DFT results

Co2AlSi2 (P-3m1, No. 164), Na replacing Si, 25% Na-doped by HSE06 hybrid DFT => electronic DOS in a window of about ±0.4 eV centered on the Fermi energy 0.273 states/eV per atom
AuSbTe2 (Cmmm), neutral Au interstitial, 32-atom cell by r²SCAN+SOC => electronic DOS in a window of about ±0.4 eV centered on the Fermi energy 0.440 states/eV per atom
YbCdGe (P31m, No. 157), neutral Cd-on-Ge antisite defect (next to 6 Cd and 3 Yb), 27-atom simulation cell by OFR2 => electronic DOS in a window of about ±0.4 eV centered on the Fermi energy 0.231 states/eV per atom
Ti2Pt3Zn2 (R-3m), Ga substituting for Zn, 1 in 8 by rev-vdW-DF2 => electronic DOS in a window of about ±0.4 eV centered on the Fermi energy 0.588 states/eV per atom
Ti2WMn3 (P4/mmm, No. 123), neutral Mn-on-Ti antisite defect, 24-atom simulation cell by DFT (PBEsol) => electronic DOS in a window of about ±0.4 eV centered on the Fermi energy 0.699 states/eV per atom, M_tot per cell 0.000 μ_B, largest single-site spin moment (m_max) 0.000 μ_B
Zr8C4O (P-4m2, No. 115) by BLYP => electronic DOS in a window of about ±0.4 eV centered on the Fermi energy 0.554 states/eV per atom
RhPdO2 (R-3m, No. 166), neutral vacancy on the O sublattice, 28-atom simulation cell by HSE06 hybrid DFT => electronic DOS in a window of about ±0.4 eV centered on the Fermi energy 0.112 states/eV per atom
NbMo2Se4Te2, 2D sheet by DFT-LDA (remark: doubtful: the cell's symmetry or starting geometry may have kept it from a lower structure) => electronic DOS in a window of about ±0.4 eV centered on the Fermi energy 0.502 states/eV per atom
Pt2Cu3Al2 (R3m, No. 160) by DFT (PBEsol) => electronic DOS in a window of about ±0.4 eV centered on the Fermi energy 0.422 states/eV per atom
Fe2PtPdSi2 (P4mm, No. 99) by HSE12s => electronic DOS in a window of about ±0.4 eV centered on the Fermi energy 0.387 states/eV per atom, spin polarization near the Fermi level -17.09 %, largest single-site spin moment (m_max) 3.365 μ_B
La6Ga2NO (Fm-3m, No. 225), neutral interstitial La, 30-atom simulation cell by MS1 => electronic DOS in a window of about ±0.4 eV centered on the Fermi energy 0.678 states/eV per atom
SrMg2Sn4 (P-1), neutral Mg vacancy, 28-atom cell by BLYP => electronic DOS in a window of about ±0.4 eV centered on the Fermi energy 0.366 states/eV per atom
Sr2MoO4 (Fmmm, No. 69) by AM05 => electronic DOS in a window of about ±0.4 eV centered on the Fermi energy 0.370 states/eV per atom
Sr2RhPt3Si4 (P-4m2, No. 115), Eu replacing Sr, 1 out of 8 by DFT (PBEsol) => electronic DOS in a window of about ±0.4 eV centered on the Fermi energy 0.624 states/eV per atom, spin polarization near the Fermi level 25.39 %, M_tot per cell 6.914 μ_B, largest single-site spin moment (m_max) 6.655 μ_B
Cr3Ir (Pm-3n, No. 223), Ga replacing Ir, 1 out of 8 by r2SCAN meta-GGA => electronic DOS in a window of about ±0.4 eV centered on the Fermi energy 1.193 states/eV per atom
4Hc-tantalum diselenide, Hf replacing Ta (site 1 of 2), 1 out of 16 by r²SCAN+rVV10 (remark: doubtful: the cells may differ in a second way, such as a distortion that only some of them made, so their differences needn't come from the stated change) => electronic DOS in a window of about ±0.4 eV centered on the Fermi energy 0.545 states/eV per atom
C11b Cr2Al, Zn replacing Cr, 1 out of 18 by vdW-DF3-opt2 => electronic DOS in a window of about ±0.4 eV centered on the Fermi energy 0.750 states/eV per atom
MgPt2In (P4/mmm, No. 123), Hg replacing In, 1 out of 8 by r2SCAN meta-GGA => electronic DOS in a window of about ±0.4 eV centered on the Fermi energy 0.254 states/eV per atom
ScPtIn2 (Cmcm), Ag substituting for In, 1 in 16 by HISS => electronic DOS in a window of about ±0.4 eV centered on the Fermi energy 0.286 states/eV per atom
MgAu5Al (P4/mmm), In substituting for Au (12-fold site), 1 in 20 by HSE06 hybrid DFT (remark: doubtful) => electronic DOS in a window of about ±0.4 eV centered on the Fermi energy 0.227 states/eV per atom
Ti2Ir3Rh3 (P-6m2, No. 187), vanadium replacing Ti (site 2 of 2), 1 out of 6 by HISS => electronic DOS in a window of about ±0.4 eV centered on the Fermi energy 0.542 states/eV per atom
Zr3CN2 (P-6m2, No. 187), neutral vacancy on the Zr sublattice (site 3 of 4), 36-atom simulation cell by BEEF-vdW => electronic DOS in a window of about ±0.4 eV centered on the Fermi energy 0.326 states/eV per atom
CoRu3Ni3 (Imm2, No. 44) by HSE06 hybrid DFT (remark: doubtful: the cell isn't fully relaxed) => electronic DOS in a window of about ±0.4 eV centered on the Fermi energy 0.482 states/eV per atom, spin polarization near the Fermi level -27.31 %, largest single-site spin moment (m_max) 2.142 μ_B
ZrTa2Al4 (I4/mmm, No. 139), neutral Al-on-Zr antisite defect, 28-atom simulation cell by DFT (PBEsol) => electronic DOS in a window of about ±0.4 eV centered on the Fermi energy 0.446 states/eV per atom